Computed values

| Crystal | Space group | Theory | Result |
|---|---|---|---|
| HfYN$_{2}$ | R$\bar{3}$m, No. 166 | r²SCAN, with independent particles | extinction coefficient κ of the film at a wavelength of 193 nm 1.11; thin-film refractive index (n) at λ = 193 nm 2.43; layer thickness d (OD = 3, λ = 193 nm) 93 nm |
| Ir$_{5}$Ta | Cmmm, No. 65 | r²SCAN+rVV10, with independent particles | extinction coefficient κ of the film at a wavelength of 193 nm 2.44; thin-film refractive index (n) at λ = 193 nm 1.17; layer thickness d (OD = 3, λ = 193 nm) 45 nm |
| SnGaAg$_{5}$ | C2/c, No. 15 | r²SCAN, with independent particles | extinction coefficient κ of the film at a wavelength of 193 nm 1.36; thin-film refractive index (n) at λ = 193 nm 1.00 |
| In$_{2}$Zr$_{4}$N | I4$_{1}$/amd, No. 141 | r²SCAN, with independent particles | extinction coefficient κ of the film at a wavelength of 193 nm 2.38; thin-film refractive index (n) at λ = 193 nm 1.59 |
| gamma2-Al$_{8}$Mn$_{5}$ | R3m, No. 160 | r²SCAN, with independent particles | extinction coefficient κ of the film at a wavelength of 193 nm 2.61; thin-film refractive index (n) at λ = 193 nm 1.03; layer thickness d (OD = 3, λ = 193 nm) 43 nm |
| AlZn$_{2}$Sc$_{3}$ | Cmmm, No. 65 | r²SCAN+rVV10, with independent particles | extinction coefficient κ of the film at a wavelength of 193 nm 2.76; thin-film refractive index (n) at λ = 193 nm 1.65; layer thickness d (OD = 3, λ = 193 nm) 39 nm |
| OsBa$_{3}$N$_{3}$ | P6$_{3}$/m, No. 176 | r²SCAN with the gap of HSE06, with independent particles | extinction coefficient κ of the film at a wavelength of 193 nm 1.06; thin-film refractive index (n) at λ = 193 nm 1.86 |
| Zn2Ni3SbO8 | R-3m | r²SCAN, with independent particles | extinction coefficient κ of the film at a wavelength of 193 nm 0.93; thin-film refractive index (n) at λ = 193 nm 1.82 |